Within HISS, the (001) facet of GaKSe2 [C2/c] (21.4 Å thick) is found to have a VBM depth below vacuum of 6.21 eV.

The (010) facet of IrPTe [Pca21] (6.1 Å thick) was studied in SCAN+rVV10, where its VBM depth below vacuum equals 5.27 eV.